First-principles data

compound & space group & theory & remark & mixing energy relative to Ta$_2$MoC$_3$ and Ta$_2$NbC$_3$ in the C2/m structure [meV atom⁻¹] \\
\hline
tantalum niobium molybdenum carbide (Ta$_4$NbMoC$_6$) & Cm, #8 & LDA & doubtful: it includes the strain energy of another functional's geometry & -0.692 \\